Computed values

r²SCAN gives Hf$_2$TiNb$_4$C$_5$ (space group P3m1) a magnetic moment of 0.00 μB/atom.
r²SCAN gives VBe$_2$C$_2$ (space group P$\bar{3}$m1) an energy above competing phases of 88 meV/atom and a states at Fermi level of 0.24 per eV per atom.
optB86b-vdW predicts that LiIrSn$_2$ (space group Fm$\bar{3}$m) has a volume of 17.7 Å³/atom.
r2SCAN+rVV10 predicts that ZnAlSbTe (space group R3m) has a shear modulus of 29 GPa and a Young's modulus of 73 GPa.
r²SCAN gives the (1 1 3) surface plane of Ti$_2$AlSi$_3$ (space group Amm2) a surface energy of 1.72 J/m2.
r²SCAN predicts that the (0 1 0) surface plane of TiTaAuB (space group Cmcm) (remark: on (010), O next to Ti, H to Au and Ti) has a barrier to splitting gaseous H2O in r2SCAN of 0.83 eV, a barrier to splitting adsorbed H2O in r2SCAN of 1.11 eV, a transition-state energy for splitting H2O in r2SCAN of 0.83 eV and an energy of H2O's fragments side by side in r2SCAN of -0.42 eV.
RPA, on RPBE's structures gives the (1 0 0) surface plane of cubic RhSi (space group P2$_1$3) (sites: 1) an adsorption energy of H in the RPA of 0.12 eV.
r2SCAN+rVV10 predicts that the (3 1 1) surface plane of VTc$_2$Ga (space group Fm$\bar{3}$m) has a work function of 4.55 eV.